Simulation summary

When a C atom (in C6H18HfN3; bonded to 3 H and N; one of 6 alike) of the adsorbed product of the step Hf(NMe2)4 → Hf(NMe2)3* + NMe2* on clean (10-10)-oriented GaN surface (coverage 1.01 × 10¹⁴ cm⁻²) is calculated with r²SCAN+rVV10 (remark: the product may have lower forms), the min. C-H bond distance is 1.09 Å, the longest C–H bond length is 1.10 Å, the d_C-N is 1.44 Å and the height along the surface normal, measured from the adsorbate-free slab's topmost heavy atom is 4.9 Å. When a C atom (bonded to 2 H and 2 C; one of 2 alike) of intact adsorbed BuOH on bare Ru(0001) surface (coverage 0.99 × 10¹⁴ cm⁻²) is calculated with r²SCAN+rVV10, the min. C-H bond distance is 1.10 Å, the longest C–H bond length is 1.11 Å, the carbon–carbon bond length is 1.52 Å and the height along the surface normal, measured from the adsorbate-free slab's topmost heavy atom is 3.3 Å. We ran r²SCAN+rVV10 on a C atom (in C2H6N; bonded to 3 H and N; C-N 1.44 Å) of the adsorbed product of the step Hf(NMe2)4 → Hf(NMe2)3* + NMe2* on clean (10-10)-oriented AlN surface (coverage 1.08 × 10¹⁴ cm⁻²) (remark: the product may have lower forms) and found that its min. C-H bond distance is 1.09 Å, its longest C–H bond length is 1.14 Å and its height along the surface normal, measured from the adsorbate-free slab's topmost heavy atom is 2.3 Å. We ran r²SCAN+rVV10 on a C atom (in C4H8O; bonded to 2 H and 2 C; one of 2 alike) of reacted butanal (inserted into a surface Si-Si bond) on Si(100)-(2×1), with one Cl on each dimer atom (coverage 0.85 per nm²) (remark: other products may be lower) and found that its min. C-H bond distance is 1.09 Å, its longest C–H bond length is 1.10 Å, its shortest C–C bond length is 1.52 Å, its upper end of the C–C bond-length range is 1.53 Å and its height along the surface normal, measured from the adsorbate-free slab's topmost heavy atom is 1.8 Å. When a C atom (in C2H6NSn; bonded to 3 H and N, and to Ti of the surface) of reacted Sn(NMe2)4 (split into C2H6NSn (on Si and Ti), 2 × C2H6N (on Ti) and C2H6N (on Si)) on bare C54-TiSi2(001) (coverage 0.64 per nm²) is calculated with r²SCAN+rVV10 (remark: the thin slab distorts; the surface is metastable, as it has a lower form; other products may be lower), the min. C-H bond distance is 1.10 Å, the longest C–H bond length is 1.13 Å, the d_C-N is 1.42 Å, the carbon–titanium bond distance to the surface is 2.61 Å and the height along the surface normal, measured from the adsorbate-free slab's topmost heavy atom is 2.5 Å. We ran r²SCAN+rVV10 on a C atom (in C4H10Al; bonded to 3 H and C; 3.9 Å above the adsorbate-free surface's top heavy atom) of reacted AlEt3 (split into C4H10Al (on Mo) and C2H5 (on Mo)) on bare Mo(110) surface (coverage 0.89 × 10¹⁴ cm⁻²) (remark: other products may be lower) and found that its min. C-H bond distance is 1.09 Å, its longest C–H bond length is 1.10 Å and its carbon–carbon bond length is 1.53 Å. We ran r²SCAN+rVV10 on a C atom (in C6H17N2OZr; bonded to 3 H and N; one of 2 alike) of the adsorbed product of the step O-Zr(NEtMe)3* + H2O → O-Zr(NEtMe)2(OH)* + HNEtMe (earlier: Zr(NEtMe)4 binds at O-H and loses NEtMe as HNEtMe) on a-InGaZnO4 functionalized with OH at 6.9 groups/nm² (coverage 0.86 × 10¹⁴ cm⁻²) (remark: one small patch, and a learned potential made the glass; the surface is metastable, as it has a lower form; the product may have lower forms) and found that its min. C-H bond distance is 1.09 Å, its longest C–H bond length is 1.10 Å, its d_C-N is 1.48 Å and its height along the surface normal, measured from the adsorbate-free slab's topmost heavy atom is 0.6 Å. When a C atom (in C9H24HfN3; bonded to 3 H and N; one of 3 alike) of the adsorbed product of the step N-H* + Hf(NEtMe)4 → N-Hf(NEtMe)3* + HNEtMe on (101)-oriented α-cristobalite SiO2 with 4.9 × 10¹⁴ surface NH2 groups/cm² (coverage 0.61 × 10¹⁴ cm⁻²) is calculated with r²SCAN+rVV10 (remark: one of several forms of this termination; the surface is metastable, as it has a lower form; the product may have lower forms), the min. C-H bond distance is 1.09 Å, the longest C–H bond length is 1.10 Å, the d_C-N is 1.44 Å and the height along the surface normal, measured from the adsorbate-free slab's topmost heavy atom is 4.2 Å.